Calculated properties

* clean (110) surface of RuAl, surface Ru atom (bonded to H, 6 Al and 4 Ru; level with the adsorbate-free surface's top heavy atom; one of 2 alike) beside reacted Ru(EtCp)2 (split into C14H17Ru (on Al and Ru) and H (on Ru)), coverage = 1.00/nm2: PBEsol ΔSCF on r²SCAN+rVV10 geometries (remark: its lab check passed, but had no case like this; its calibration, in a metal, may not carry over; other products may be lower) core-level Ru 3d5/2 binding energy (from the Fermi level, calibrated to one measured line) 278.61 eV
* Ru(0001)-p(2×2)-O (θ = 1/4, hcp sites), surface Ru atom (bonded to H and 9 Ru, and to Si of the adsorbate; 1.1 Å below the adsorbate-free surface's top heavy atom) beside reacted SiH2I2 (split into HISi (on O and Ru), H (on Ru) and I (on Ru)), coverage = 0.99/nm2: PBEsol ΔSCF on r²SCAN+rVV10 geometries (remark: its lab check passed, but had no case like this; other products may be lower) core-level Ru 3d5/2 binding energy (from the Fermi level, calibrated to one measured line) 279.70 eV, core-level Ru 3d5/2 binding-energy shift (relative to the substrate's own line) -0.29 eV